Within vdW-DF-cx, neutral As(i) in Nb2CAs MAX phase (P6_3/mmc) (32-atom cell) is found to have a N(E) within ~0.4 eV of E_F of 0.390 states/eV per atom. Within WC, ZrTa2C3 (C2/m) is found to have a N(E) within ~0.4 eV of E_F of 0.288 states/eV per atom. Within PBEsol, neutral H(i) in A15 Nb3Pt (32-atom cell) is found to have a N(E) within ~0.4 eV of E_F of 0.992 states/eV per atom. Within LDA, Nb(Ta) in HfTaSe4 (P-3m1) (1 in 4) is found to have a N(E) within ~0.4 eV of E_F of 0.364 states/eV per atom. Within r2SCAN+D3(BJ), AgBiBa6N2 (P-6m2) (remark: doubtful) is found to have a N(E) within ~0.4 eV of E_F of 0.539 states/eV per atom. Within LAK, neutral V(Mg) (next to 2 As and 10 Mg) in Mg6SnAs (Amm2) (32-atom cell) is found to have a N(E) within ~0.4 eV of E_F of 0.309 states/eV per atom. Within RPBE, Ga3AlN2As2 (Cmm2) (remark: doubtful) is found to have a N(E) within ~0.4 eV of E_F of 0.103 states/eV per atom. Fe2CoNi (P4/mmm) was studied in PBEsol, where its N(E) within ~0.4 eV of E_F equals 1.097 states/eV per atom, its spin polarization around the Fermi energy equals -69.37 % and its maximum atom-resolved spin moment equals 2.672 Bohr magnetons. TaW3S8 (Cm) was studied in PBE+D3(BJ) (remark: doubtful), where its N(E) within ~0.4 eV of E_F equals 0.229 states/eV per atom. PtPdSi (I-4m2) was studied in r2SCAN, where its N(E) within ~0.4 eV of E_F equals 0.379 states/eV per atom. Within LDA, In(Si) in LaMnSi (P4/nmm) (25% In) is found to have a N(E) within ~0.4 eV of E_F of 1.084 states/eV per atom, a spin polarization around the Fermi energy of -29.08 %, a net spin magnetisation per cell of 6.972 Bohr magnetons and a maximum atom-resolved spin moment of 1.807 Bohr magnetons. Within PBE, Ga4AsSb3 (R3m) is found to have a N(E) within ~0.4 eV of E_F of 0.054 states/eV per atom.